Computed values

crystal	symmetry	case	functional	remark	result
AlN (aluminum nitride)	-	Hf–Sc complex (Hf_Al–Sc_Al), charge -1, spin 1, about Cs symmetry, nucleus: Sc with 4 N at 2.09 to 2.15 Å, part of the defect, 2.79 Å from the atom with the most spin	DD-PBE0 on HSE06 geometries	not checked against measurements	quadrupole coupling eQVzz/h of ⁴⁵Sc -17.4 MHz
HfZrO4 (hafnium zirconium oxide)	Pc, monoclinic	Al–Sc complex (Al_Zr–Sc_Hf), polar orthorhombic phase, Hf and Zr in alternate (001) planes, charge -1, spin 1/2, about C1 symmetry, nucleus: Sc with 7 O at 2.04 to 2.41 Å, part of the defect, 2.41 Å from the atom with the most spin	HSE06	not checked against measurements; this charge is never the stable one	quadrupole coupling eQVzz/h of ⁴⁵Sc -28.2 MHz; field-gradient asymmetry η 0.39